Simulation summary

| formula | symmetry | system | theory | remark | result |
|---|---|---|---|---|---|
| FeCo$_2$Pt intermetallic | I$\bar{4}$m2 | (100) surface, 5.4-Å-thick slab | r2SCAN meta-GGA | - | vacuum work function 4.58 eV |
| CaNb$_2$IrPt intermetallic | Fmm2 | - | rev-vdW-DF2 | doubtful: it includes the strain energy of another functional's geometry | enthalpy of mixing ΔH$_{mix}$ from the I4/mmm end members CaNb$_2$Ir$_2$ and CaNb$_2$Pt$_2$ 3.824 meV atom⁻¹ |
| Y2CoAg | P4/mmm | (110) surface, 9.5 Å film | r2SCAN meta-GGA | doubtful | vacuum work function 3.29 eV |
| Co$_2$AgSn$_4$ intermetallic | R$\bar{3}$m | (0001) surface, 9.0-Å-thick slab | r2SCAN meta-GGA | - | vacuum work function 4.29 eV |
| ordered BeGeP$_{0.5}$As$_{1.5}$ | C2 | - | GAM | - | formation energy per atom 0.08 eV atom⁻¹ |
| silver metaborate | I$\bar{4}$2d | (110) surface, 11.5-Å-thick slab | revTPSS | - | ionisation energy 5.56 eV |
| VPt$_4$Pd$_2$ intermetallic | C2/m | neutral antisite vanadium on the Pt sublattice (next to 3 Pd, 8 Pt and 1 V), 28-atom supercell, referenced to the pure elements | SG4 | doubtful: it includes the strain energy of another functional's geometry | E$_{form}$ -1.07 eV |
| actinium oxybromide | P4/nmm | neutral missing Br atom (VBr), 24-atom supercell, referenced to the pure elements | MACE-MPA-0+D3(BJ) (machine-learned potential) | - | E$_{form}$ 4.08 eV |
| MgLa2Al | Fm-3m | (110) surface, 13.5 Å film | HSE06 hybrid DFT | - | vacuum work function 3.36 eV |
| NaVO$_2$F$_2$ | P2$_1$ | Pb atom occupying a Na lattice site (Pb$_\text{Na}$), sublattice concentration 1/4 | DD-RSH-CAM | doubtful: the result may have an error that comes from the set-up or the analysis | calculated largest gap near E$_F$ 0.621 eV |
| Sc$_2$N (scandium nitride) | I4$_1$/amd | - | DFT (PBEsol) | - | N(E) within ~0.2 eV of E$_F$ 0.980 states/eV per atom |
| SrNiIn intermetallic | Pnma | - | r2SCAN meta-GGA | - | N(E) within ~0.4 eV of E$_F$ 0.642 states/eV per atom |
| Y$_2$CrMnO$_6$ (yttrium chromium manganese oxide) | P2$_1$/c | neutral antisite Cr on the Y sublattice (CrY), 40-atom supercell, referenced to the pure elements | r2SCAN meta-GGA | not the ground state | E$_{form}$ 5.35 eV |
| Ca$_4$Po$_3$Te | Pm$\bar{3}$m | - | HSE06 hybrid DFT | - | formation energy per atom -1.65 eV atom⁻¹ |
| ordered Bi$_3$Sb$_2$Se$_{0.5}$S$_{0.5}$ | C2/m | - | r2SCAN meta-GGA | doubtful: the cell and its end members may not have kept one structure | enthalpy of mixing ΔH$_{mix}$ from the Immm end members Bi$_3$Sb$_2$Se and Bi$_3$Sb$_2$S 0.670 meV atom⁻¹ |
| Au$_2$In intermetallic | I4/mcm | (101) surface, 11.4-Å-thick slab | GAM | - | calculated band-gap energy 0.00 eV |
| ScCuSnS3 | Cmc21 | - | DFT (PBEsol) | without LO-TO splitting | top zone-centre optical mode 314 1/cm |
| In$_5$GaSe$_4$S$_2$ | P3m1 | neutral interstitial Ga (Ga$_\text{i}$), 36-atom supercell, referenced to the pure elements | DFT-LDA | doubtful: it includes the strain energy of another functional's geometry | E$_{form}$ 1.12 eV |
| YScSb$_2$ (yttrium scandium antimonide) | R$\bar{3}$m | - | MS1 | - | N(E) within ~0.4 eV of E$_F$ 0.156 states/eV per atom |
| Ge$_7$S$_2$Se$_2$Te$_3$ | Cm | neutral missing Se atom (VSe) (site 2 of 2), 56-atom host supercell | DD-PBE0 | - | calculated energy separation between the highest filled and lowest empty states 0.061 eV |
| CsAgCdTe2 | I-4m2 | Bi substituting for Te, 10% Bi | r2SCAN meta-GGA | - | M$_{tot}$ per cell 0.998 Bohr magnetons; largest on-site spin moment 0.254 Bohr magnetons |
| V2Pd2C | R-3m | (10-11) surface, 7.3 Å film | r2SCAN meta-GGA | - | vacuum work function 4.30 eV |
| CoAl$_5$ intermetallic | I4/mcm | - | r2SCAN meta-GGA | - | N(E) within ~0.4 eV of E$_F$ 0.286 states/eV per atom |
| Ag5Cu2Au | Pmm2 | - | mBEEF | doubtful: it includes the strain energy of another functional's geometry | formation energy per atom 0.01 eV atom⁻¹ |